Task: estimate the DFT-LDA result for a (010)-oriented surface of α-vanadium pentoxide [Pmmn, No. 59] (17.4 Å slab).
Answer: surface energy 0.86 J/m2

Task: estimate the DFT (PBE) result for a (110)-oriented surface of CdMgLi2 [Fm-3m, No. 225] (4.7 Å slab) (remark: doubtful).
Answer: density of states within about 0.2 eV of the Fermi level 0.629 states/eV per atom

Q: What does r2SCAN+D3(BJ) give for H4CdZnO4 [P2/m, No. 10]?
A: The mean spacing of the layers is 4.537 Å.

Q: What does MACE-MPA-0 (machine-learned potential) give for ZnMg3CoO5 [Imm2, No. 44]?
A: The bulk modulus is 151 GPa.

Task: estimate the PET-OMat-S+D3(BJ) (machine-learned potential) result for a sheet of BiSbTe3 [R3m, No. 160] (3 ML).
Answer: cleavage energy 0.39 J/m2

Q: What does r2SCAN+rVV10 give for the point defect Se_O in hafnium oxide [P-3m1, No. 164] (1 out of 18) (remark: doubtful: it includes the strain energy of another functional's geometry)?
A: The substitution energy is 3.72 eV.

Q: What does revTPSS give for a neutral Sb-on-Al antisite (next to 3 As and 1 Sb) in Al2AsSb [R3m] (28-atom cell, from the pure elements) (remark: doubtful: it includes the strain energy of another functional's geometry)?
A: The defect formation energy is 1.56 eV.

Q: What does DFT (PBEsol) give for the neutral point defect Ti_Sr in Ti2CaSrO6 [I-42m, No. 121] (40-atom supercell) (remark: doubtful: the moment doesn't fit the electron count, so bands are partly filled on this k-mesh)?
A: The net spin moment of the cell is 1.45 μB and the largest spin moment on one atom is 0.794 μB.

Q: What does HSE06@PBE give for a (0001) film of SiO2 (about 13 Å thick, with S for the outermost O)?
A: The calculated band gap is 4.29 eV.

Task: estimate the r2SCAN meta-GGA result for AlB3As4 [P-43m, No. 215].
Answer: volume 16.0 Å³/atom

Q: What does optB88-vdW give for a sheet of MoSeTe [P-3m1] (1 layer)?
A: The cleavage energy is 0.38 J/m2.

Q: What does DFT (PBE) give for a (11-20)-oriented surface of ZnMgO2 [P3m1, No. 156] (9.8 Å slab) (remark: doubtful: it includes the strain energy of another functional's geometry)?
A: The surface energy is 1.32 J/m2.

Q: What does DFT (PBEsol) give for the (100) surface of LaPd2Sb2 [P4/nmm] (9.3 Å film)?
A: The density of states within about 0.2 eV of the Fermi level is 0.542 states/eV per atom.

Task: estimate the PBE+D3(BJ) result for Bi4AsTe4Br [C2/m, No. 12].
Answer: lattice constant a 19.80 Å, lattice constant b 4.305 Å, lattice constant c 7.526 Å, density 7.822 g/cm³, mean distance to the nearest neighbour 3.046 Å and β of the conventional cell 96.52 °

Q: What does DFT-LDA give for a sheet of ZrHfS4 [C2/m, No. 12] (2 ML)?
A: The electron affinity is 5.68 eV.

Q: What does HSE06 hybrid DFT give for a (11-20)-oriented surface of TiRbCsF6 [P3m1, No. 156] (9.1 Å slab)?
A: The electron affinity is 3.00 eV.

Q: What does r2SCAN+D3(BJ) give for a sheet of PbZnTe2 [P63mc] (2 layers) (remark: doubtful)?
A: The electron affinity is 4.02 eV.

Task: estimate the PBEsol+D3 result for brucite MgH2O2 [P-3m1, No. 164].
Answer: mean electron mass 0.41 m_e

Q: What does DFT (PBE) give for SnSi3 [P3m1, No. 156]?
A: The energy of formation is 0.15 eV/atom.

Task: estimate the r2SCAN meta-GGA result for a sheet of Hf3S5Se [R3, No. 146] (2 ML).
Answer: hole mass (harmonic mean over directions) 0.267 m_e

Task: estimate the DFT (PBE) result for a neutral Pd-on-Zn antisite in PdZnAl4 [I222] (under -1.2% of biaxial strain in the (100) plane, 24-atom cell).
Answer: mean outward shift of the defect site's first shell of neighbours -0.030 Å and largest shift of a host atom 0.110 Å

Q: What does PBE0@PBE give for hexagonal germanium dioxide?
A: The calculated smallest direct gap is 5.902 eV.
Measurements on it find a band gap of 6.6 eV (hexagonal, quartz type).

Task: estimate the DFT-LDA result for Fe2Co [Fmmm].
Answer: density of states within about 0.2 eV of the Fermi level 0.628 states/eV per atom, mean Fermi velocity 4.183 10⁵ m/s, spin polarisation near the Fermi level -49.52 % and largest spin moment on one atom 2.621 μB

Q: What does DFT (PBEsol) give for a (11-20)-oriented surface of zinc silicon nitride [R-3m, No. 166] (4.2 Å slab)?
A: The surface energy is 2.63 J/m2.

Q: What does DFT (PBE) give for a neutral Sn vacancy in anatase-type SnO2 [I41/amd] (30-atom cell)?
A: The mean outward shift of the defect site's first shell of neighbours is 0.223 Å and the largest shift of a host atom is 0.598 Å.

Task: estimate the DFT (PBE) result for YAlO3 [R-3c].
Answer: lattice constant a 5.306 Å, lattice constant c 12.76 Å, density 5.250 g/cm³, mean distance to the nearest neighbour 1.976 Å and mean distance from Y to its 3 nearest neighbours 2.245 Å
In experiments on YAlO3 (orthorhombic, Pnma), the density is 5.35 g/cm³ (single crystal, undoped).

Task: estimate the vdW-DF result for a (110)-oriented surface of tetragonal zircon bismuth vanadate (7.8 Å slab) (remark: doubtful: it includes the strain energy of another functional's geometry).
Answer: surface energy 0.67 J/m2

Task: estimate the DFT (PBEsol) result for the (110) surface of W [Im-3m] (8.9 Å film).
Answer: density of states within about 0.2 eV of the Fermi level 0.721 states/eV per atom

Q: What does DFT (PBE) give for a (100)-oriented surface of titanium monosilicide [Cmmm, No. 65] (9.1 Å slab)?
A: The density of states within about 0.2 eV of the Fermi level is 0.836 states/eV per atom.

Q: What does DFT (PBE) give for B2 cobalt aluminide [Pm-3m, No. 221] (remark: doubtful)?
A: The density of states within about 0.4 eV of the Fermi level is 0.451 states/eV per atom.

Q: What does DFT (PBEsol) give for lead titanate [R3m, No. 160]?
A: The static permittivity is 218.4.
In experiments on PbTiO3 (perovskite, P4mm), the static permittivity is 200 (approximate value).

Q: What does HSE06@PBE give for a (010) film of zirconia (roughly 8 Å in thickness, outermost Zr sites occupied by Sn)?
A: The calculated band gap is 3.26 eV.